DFT results

We ran r2SCAN meta-GGA on InTeI (space group Cmc21) and found that its conduction-band effective mass is 0.23 m₀.
We ran r²SCAN+rVV10 on RbFeS2 (space group Immm) and found that its conduction-band effective mass is 6.60 m₀.
When KBeAs (space group P4/nmm) is calculated with r2SCAN meta-GGA, the conduction-band effective mass is 0.37 m₀.
We ran r2SCAN meta-GGA on TlAuO2 (space group Cmcm) and found that its conduction-band effective mass is 0.54 m₀.
We ran r2SCAN meta-GGA on Y2WO6 (space group P2/c) and found that its conduction-band effective mass is 5.53 m₀.
When Ga3SbSe2Br2 (space group Imm2) is calculated with r2SCAN meta-GGA, the conduction-band effective mass is 0.31 m₀.
When LaGaTeO6 (space group P312) is calculated with r2SCAN meta-GGA, the conduction-band effective mass is 0.62 m₀.
When LuCuS2 (space group Pnma) is calculated with r2SCAN meta-GGA, the conduction-band effective mass is 0.70 m₀.
When Al2Ge2O7 (space group C2/m) is calculated with r2SCAN meta-GGA, the conduction-band effective mass is 0.43 m₀.
We ran r2SCAN meta-GGA on CrSBr (space group Pmmn) and found that its conduction-band effective mass is 0.72 m₀.
When MgZnSi2O6 (space group Pbca) is calculated with r2SCAN meta-GGA, the conduction-band effective mass is 0.47 m₀.
We ran r²SCAN+rVV10 on Sr2PbSe3 (space group P-3m1) and found that its conduction-band effective mass is 0.31 m₀.
We ran r2SCAN meta-GGA on Zn5Zr2Se4Cl10 (space group P2) and found that its conduction-band effective mass is 4.00 m₀.
When Rb2AgBiBr6 (space group Fm-3m) is calculated with r²SCAN+rVV10, the conduction-band effective mass is 0.30 m₀.
We ran r²SCAN+U+rVV10 on Cs2MnVBr6 (space group Fm-3m) and found that its conduction-band effective mass is 0.69 m₀.
When Y2CI2 (space group P-3m1) is calculated with r²SCAN+rVV10, the conduction-band effective mass is 0.51 m₀.